Ta2NbC3 [Immm], (001) surface, 9.5 Å film by PBE => average distance from each atom to its closest neighbor 2.175 Å, film thickness measured between the outermost atomic centers 7.972 Å, minimum atomic pair distance r_min 2.102 Å
TiPtGe2 [Pmn21], (100) face, 3.7 Å slab by r2SCAN => ionization energy 4.29 eV
Ni3PdSiGe3 [Pm] by PET-OMat-S (machine-learned potential) => volume 14.0 Å^3/atom
anatase-type ZrO2 [I41/amd] by HSE06@PBE => calculated energy band gap 5.89 eV [lab value: ZrO2 (phase not stated): band gap 5.6 eV]
LaRhSi3 [I4mm], (100) face, 10.6 Å slab by r2SCAN => electron work function 3.85 eV
Li4NH, thin film exposing the (001) face, thickness of about 10 Å, with substitution of the outermost Li by Na by PBEsol => electron work function 2.40 eV
Sr2NF, thin film exposing the (11-20) face, thickness ≈ 8 Å, indexed as {110} in the underlying cubic cell by PBE => electron affinity χ 1.86 eV
GeBiSbSe4 [R3m], neutral vacant bismuth site, 28 atoms per supercell, pure elements as reference by rev-vdW-DF2 => formation energy 2.01 eV
SnGeS4 [P3m1], Cl substituting for S (site 2 of 4), 25% Cl by PBE+D3(BJ) => calculated E_gap (HOMO-LUMO) 0.000 eV
PtNiSi [I-4m2] by PW91 (remark: doubtful: it includes the strain energy of another functional's geometry) => formation energy per atom -0.58 eV/atom
InAlSe2 [Cm], Zn substituting for Al (site 3 of 3), 16.7% Zn by rev-vdW-DF2+U (remark: doubtful: the moment doesn't fit the electron count, so bands are partly filled on this k-mesh) => total spin moment ms of the cell 0.828 μB, largest single-site spin moment (m_max) 0.097 μB
Cu2GaBSe4 [I-4] by PBEsol => effective mass of electrons 0.10 m0
4H-SiC by PBE => unit-cell edge length a 3.099 Å, lattice parameter c 10.15 Å, calculated density 3.157 g/cm³, average distance from each atom to its closest neighbor 1.897 Å, minimum interatomic distance excluding H atoms 1.896 Å [lab value: a = 3.079, c = 10.073 Å (4H), density 3.22 g/cm³ (4H, 298 K, from lattice parameters)]
KAgTe [P4/nmm], (100) face, 14.2 Å slab by PBEsol => surface energy γ 0.29 J/m^2
Ru2Rh [C2/m], (001) face, 18.4 Å slab by r2SCAN => average distance from each atom to its closest neighbor 2.619 Å, film thickness measured between the outermost atomic centers 16.70 Å, minimum atomic pair distance r_min 2.572 Å
B3N2P [P3m1], sulfur-on-phosphorus substitution, 1 in every 4 substituted by r2SCAN => D(E) averaged from about 0.4 eV below to about 0.4 eV above EF 0.085 states/eV per atom
LuRuS2 [R-3m] by PBE => unit-cell edge length a 3.847 Å, lattice parameter c 15.68 Å, calculated density 8.433 g/cm³, average distance from each atom to its closest neighbor 2.533 Å, minimum atomic pair distance r_min 2.484 Å
TiCrP [P-62m], niobium-on-chromium substitution, 1 in every 9 substituted by PBEsol => D(E) averaged from about 0.4 eV below to about 0.4 eV above EF 0.648 states/eV per atom
CuZnO2 [P3m1], Cl substituting for O (site 2 of 6), 1 in 18 by LDA (remark: doubtful: it includes the strain energy of another functional's geometry) => energy of substitution 0.99 eV
Hf3ZrS8 [P2/m] by PET-MAD-S 1.6+D3(BJ) (machine-learned potential) => volume 22.4 Å^3/atom
Re3MoO12 [P4/mmm], neutral vacant oxygen site (site 5 of 5), supercell of 32 atoms by PBE => D(E) averaged from about 0.4 eV below to about 0.4 eV above EF 0.261 states/eV per atom
Pb3CdSn2Te6 [Cmmm] by PBEsol => D(E) averaged from about 0.4 eV below to about 0.4 eV above EF 0.116 states/eV per atom
In2AlGaSe2Te2, two-dimensional (2D) nanosheet by WC => ionization energy 5.03 eV
In2O2ClBr [Pmm2] by PET-MAD-S 1.6+D3(BJ) (machine-learned potential) => volume 20.2 Å^3/atom